Simulation summary

tetragonal Pt₅NiGeSi₂ [I4̄m2] was studied in r2SCAN meta-GGA, where its lattice parameter a equals 3.913 Å, its unit cell dimension c equals 18.12 Å, its density ρ equals 13.93 g/cc and its avg. NN distance r_NN equals 2.441 Å.